compound  case  method  shortest bond from adsorbate N to surface Cu [Å]
(dimethylamino)trimethylsilane adsorbed on clean Cu(110)  coverage 0.93 × 10¹⁴ cm⁻², molecular state  vdW-DF2  2.37